Within DFT-r2SCAN, Sn at the Hg position in cinnabar-type mercury selenide (1 in 12) (remark: doubtful: it includes the strain energy of another functional's geometry) is found to have a substitution energy of 0.10 eV.
Hg at the Al position (6-fold site) in rhombohedral Nb6Al7 [R-3m, No. 166] (1 in 28) was studied in DFT-PBEsol, where its substitution energy equals 0.31 eV.
Within DFT (LDA), Li at the Sn position in tetragonal Cd3SnSe4 [I-42m, No. 121] (1 in 4) (remark: doubtful: it includes the strain energy of another functional's geometry) is found to have a substitution energy of -2.19 eV.
Sc at the La position in cubic Rb2LaOsO6 [Fm-3m, No. 225] (1 in 4) was studied in DFT-HSE06, where its substitution energy equals 1.00 eV.
Al substituting for As (next to 6 Os and 3 Zr) in ZrOsAs [P31m] (1 in 9) was studied in DFT (LDA) (remark: doubtful: it includes the strain energy of another functional's geometry), where its substitution energy equals -0.58 eV.
Within rev-vdW-DF2, Ir substituting for W in 2H-WS2 [P63/mmc] (1 in 8) is found to have a substitution energy of 3.91 eV.
Within r2SCAN+SOC, Zr substituting for Y (14-fold site) in Y6PtIn2 [P-62m] (1 in 18) (remark: doubtful: it includes the strain energy of another functional's geometry) is found to have a substitution energy of 0.31 eV.
Within DFT-r2SCAN, Al at the Fe position in orthorhombic Zr3FeN [Cmcm, No. 63] (1 in 6) (remark: doubtful: a missing or small moment may come from starting with too little spin, or none) is found to have a substitution energy of -0.84 eV.
Within SevenNet-l3i5 (machine-learned potential), Ga at the Sn position (next to 2 Ag and 5 Au) in orthorhombic Au7AgIn6Sn2 [Pmm2, No. 25] (1 in 4) is found to have a substitution energy of -0.11 eV.
Within r2SCAN+rVV10, Al at the In position (4-fold site) in tetragonal In3S4 [I41/amd, No. 141] (1 in 12) is found to have a substitution energy of -1.09 eV.
Within rVV10, Br at the Se position (site 1 of 3) in orthorhombic TaW3S2Se6 [Pmm2, No. 25] (1 in 12) is found to have a substitution energy of 0.43 eV.
Within DFT-PBEsol, Rh at the Si position in orthorhombic MgCu2SiSe4 [Pmn21, No. 31] (1 in 4) is found to have a substitution energy of 1.92 eV.
Within DFT-HSE06, Pd substituting for Ti in HfTiO4 [Pnc2] (1 in 4) is found to have a substitution energy of 9.29 eV.
Cu substituting for Ta in double perovskite Sr2AlTaO6 [Fm-3m] (1 in 4) was studied in DFT-r2SCAN, where its substitution energy equals 12.56 eV.
Se substituting for Te in 1T-TiTe2 [P-3m1] (1 in 18) was studied in HSE06+D3(BJ) (remark: doubtful: it includes the strain energy of another functional's geometry), where its substitution energy equals -0.64 eV.
Zr at the Hf position (site 1 of 3) in orthorhombic Hf5Zn [Cmmm, No. 65] (1 in 30) was studied in PET-OMAD-S (machine-learned potential), where its substitution energy equals -0.14 eV.
Within r2SCAN+rVV10, Cd at the Au position (site 1 of 3) in orthorhombic Au5Cu3 [Cmmm, No. 65] (1 in 20) is found to have a substitution energy of -0.33 eV.
Cu at the Zn position (site 5 of 6) in trigonal Cd2Zn6S5Te3 [P3m1, No. 156] (1 in 18) was studied in SevenNet-l3i5+D3(BJ) (machine-learned potential), where its substitution energy equals 0.93 eV.
Sc substituting for Cd in chalcopyrite CdSiAs2 [I-42d] (1 in 8) was studied in DFT-HSE06, where its substitution energy equals -0.44 eV.
Si at the As position (site 2 of 2) in tetragonal In4PAs2Sb [I-4, No. 82] (1 in 8) was studied in DFT-r2SCAN, where its substitution energy equals 1.69 eV.
Ru at the Al position in cubic PdAl2 [Fm-3m, No. 225] (1 in 32) was studied in DFT-PBEsol (remark: doubtful), where its substitution energy equals 2.29 eV.
Cu substituting for Mg (site 3 of 3) in Mg2Pt3Al [Cmmm] (1 in 12) was studied in DFT-r2SCAN, where its substitution energy equals 1.07 eV.
Within r2SCAN+D3(BJ), As at the O position (4-fold site) in bridgmanite (magnesium metasilicate) (1 in 24) is found to have a substitution energy of 11.45 eV.
Within DFT-r2SCAN, N at the S position in triclinic CrSnS2 [P-1, No. 2] (1 in 16) (remark: doubtful: it includes the strain energy of another functional's geometry) is found to have a substitution energy of 4.48 eV.
Sn at the In position (site 2 of 3) in monoclinic In3Ga3AlSb7 [Cm, No. 8] (1 in 9) was studied in DFT-PBEsol (remark: doubtful: the k-mesh, or the interpolation on it, may be too coarse), where its substitution energy equals 0.42 eV.
Within optB88-vdW, Li at the Mg position in antifluorite magnesium germanide (1 in 32) (remark: doubtful: it includes the strain energy of another functional's geometry) is found to have a substitution energy of -0.26 eV.
K at the Ba position in orthorhombic Ba2TiRuO6 [Cmmm, No. 65] (1 in 6) was studied in PET-OMat-S (machine-learned potential), where its substitution energy equals 2.86 eV.
Within DFT-PBEsol, Si at the Ga position (site 6 of 6) in monoclinic Ga3PAsSb [Pm, No. 6] (1 in 12) (remark: doubtful) is found to have a substitution energy of 1.10 eV.
Within DFT-HSE06, Ti at the Si position in thortveitite-type indium disilicate (1 in 6) (remark: doubtful: it includes the strain energy of another functional's geometry) is found to have a substitution energy of -0.34 eV.
Within PET-OMAD-S (machine-learned potential), Ga substituting for Si in Pt3Si [Pnma] (1 in 8) is found to have a substitution energy of 0.40 eV.
Within LAK, Si at the Sn position in stannite-type CZTSe (1 in 4) (remark: doubtful: it includes the strain energy of another functional's geometry) is found to have a substitution energy of 0.18 eV.
Hf at the W position (site 2 of 7) in orthorhombic W13Cr3 [Amm2, No. 38] (1 in 26) was studied in PET-OMAD-S (machine-learned potential), where its substitution energy equals 0.16 eV.